Simulation summary

crystal	symmetry	case	method	remark	defect formation energy [eV]
rhombohedral ScAlN2	R-3m, #166	neutral scandium vacancy, 28-atom cell, from the pure elements	RPBE	doubtful: it includes the strain energy of another functional's geometry	8.15